Computed values

1. Pb2Cd2SSe3 (Cm): DFT-HSE06 unit cell dimension a 13.76 angstrom, unit cell dimension b 4.154 angstrom, unit-cell edge length c 7.204 angstrom, mass density 7.441 g/cc, average distance from each atom to its closest neighbor 2.864 angstrom, lattice angle β of the conventional cell 100.1 °
2. TaPdTe4 (Cm), biaxially strained by +0.5% in the (100) plane: r²SCAN+rVV10 unit cell dimension a 14.06 angstrom, unit cell dimension b 3.837 angstrom, unit-cell edge length c 6.519 angstrom, mass density 8.249 g/cc, average distance from each atom to its closest neighbor 2.706 angstrom, shortest center-to-vertex distance in the Pd coordination polyhedron 2.711 angstrom
3. Sb2InSn (P4/mmm), biaxially strained by -1% in the (001) plane: DFT-r2SCAN unit cell dimension a 4.271 angstrom, unit-cell edge length c 6.145 angstrom, mass density 7.068 g/cc, average distance from each atom to its closest neighbor 3.020 angstrom, shortest center-to-vertex distance in the In coordination polyhedron 3.020 angstrom, longest In–X distance (X = first-shell neighbor) 3.072 angstrom
4. PtNi7 (Cmmm), +1.6% biaxial strain in the (001) plane: DFT-PBEsol unit cell dimension a 5.088 angstrom, unit cell dimension b 10.16 angstrom, unit-cell edge length c 3.457 angstrom, mass density 11.27 g/cc, average distance from each atom to its closest neighbor 2.464 angstrom, shortest center-to-vertex distance in the Ni coordination polyhedron 2.447 angstrom
5. InGa2Al2P5 (C2221): DFT-r2SCAN unit cell dimension a 5.547 angstrom, unit cell dimension b 27.76 angstrom, unit-cell edge length c 5.546 angstrom, mass density 3.602 g/cc, average distance from each atom to its closest neighbor 2.385 angstrom
6. BaSmFe2O5 (P4/mmm): DFT-PBEsol unit cell dimension a 3.864 angstrom, unit-cell edge length c 7.341 angstrom, mass density 7.263 g/cc, average distance from each atom to its closest neighbor 2.089 angstrom
7. Na2MnSiSe4 (P-4): DFT-PBEsol unit cell dimension a 6.766 angstrom, unit-cell edge length c 8.879 angstrom, mass density 3.635 g/cc, average distance from each atom to its closest neighbor 2.476 angstrom, shortest center-to-vertex distance in the Se coordination polyhedron 2.288 angstrom, longest Se–X distance (X = first-shell neighbor) 2.472 angstrom
8. Cr3Rh4 (I4/mmm), biaxially strained by -1.5% in the (001) plane: DFT-r2SCAN unit cell dimension a 2.599 angstrom, unit-cell edge length c 26.14 angstrom, mass density 10.68 g/cc, average distance from each atom to its closest neighbor 2.544 angstrom, shortest center-to-vertex distance in the Rh coordination polyhedron 2.543 angstrom, longest Rh–X distance (X = first-shell neighbor) 2.790 angstrom